rev-vdW-DF2 with HSE06 band edges gives Sc on Ge's site in GeSi3 (space group P-4m2) (an ordered alloy, with the pure elements as reservoirs) (remark: not checked against measurements) a formation energy with the Fermi level at midgap of 2.08 eV and a q minimizing the formation energy E<sub>f</sub>(q) at E<sub>F</sub> = E<sub>g</sub>/2 above the VBM of -1 e. HSE gives an interstitial K atom in alpha-tin(II) oxide (with the pure elements as reservoirs) (remark: an unsure finite-size correction; a lower state may be missing; not checked against measurements) a formation energy with the Fermi level at midgap of 2.98 eV, a q minimizing the formation energy E<sub>f</sub>(q) at E<sub>F</sub> = E<sub>g</sub>/2 above the VBM of 1 e and a defect formation energy ΔH<sub>D</sub>,q (q = +1, E<sub>F</sub> = E<sub>V</sub>) of 2.81 eV. HSE predicts that Al on Pb's site in Pb2ZrTiO6 (space group R3m) (on the 3a site with 9 O neighbours at a mean 2.77 Å, with the pure elements as reservoirs) (remark: not checked against measurements) has a formation energy with the Fermi level at midgap of -2.61 eV, a q minimizing the formation energy E<sub>f</sub>(q) at E<sub>F</sub> = E<sub>g</sub>/2 above the VBM of 1 e, a defect formation energy ΔH<sub>D</sub>,q (q = +1, E<sub>F</sub> = E<sub>V</sub>) of -4.58 eV and a defect formation energy ΔH<sub>D</sub>,q (q = 0, E<sub>F</sub> = E<sub>V</sub>) of -1.52 eV. rev-vdW-DF2 with HSE06 band edges gives a Ba-on-Si substitution in sinoite (disilicon dinitride oxide) (with the pure elements as reservoirs) (remark: not converged with the cell's size; not checked against measurements) a formation energy with the Fermi level at midgap of 4.99 eV and a q minimizing the formation energy E<sub>f</sub>(q) at E<sub>F</sub> = E<sub>g</sub>/2 above the VBM of -2 e. HSE predicts that an interstitial F atom in ordered Hf<sub>0.5</sub>Zr<sub>0.5</sub>O<sub>2</sub> (space group P2<sub>1</sub>) (an ordered alloy, with the pure elements as reservoirs) (remark: a lower state may be missing; not checked against measurements) has a formation energy with the Fermi level at midgap of -1.31 eV, a q minimizing the formation energy E<sub>f</sub>(q) at E<sub>F</sub> = E<sub>g</sub>/2 above the VBM of -1 e and a defect formation energy ΔH<sub>D</sub>,q (q = -1, E<sub>F</sub> = E<sub>V</sub>) of 1.56 eV. r²SCAN+rVV10 with HSE06 band edges gives an As-on-S substitution in 2H-moly disulfide (space group P6<sub>3</sub>/mmc) (with the pure elements as reservoirs) (remark: not checked against measurements) a formation energy with the Fermi level at midgap of 1.39 eV and a q minimizing the formation energy E<sub>f</sub>(q) at E<sub>F</sub> = E<sub>g</sub>/2 above the VBM of -1 e. rev-vdW-DF2 with HSE06 band edges predicts that a Co-on-Ga substitution in wurtzite gallium mononitride (space group P6<sub>3</sub>mc) (with the pure elements as reservoirs) (remark: not checked against measurements) has a formation energy with the Fermi level at midgap of 3.08 eV and a q minimizing the formation energy E<sub>f</sub>(q) at E<sub>F</sub> = E<sub>g</sub>/2 above the VBM of 0.00 e. r²SCAN with HSE06 band edges predicts that a P-on-Zr substitution in monoclinic zirconium(IV) oxide (space group P2<sub>1</sub>/c) (with the pure elements as reservoirs) (remark: not checked against measurements) has a formation energy with the Fermi level at midgap of 6.32 eV and a q minimizing the formation energy E<sub>f</sub>(q) at E<sub>F</sub> = E<sub>g</sub>/2 above the VBM of 1 e.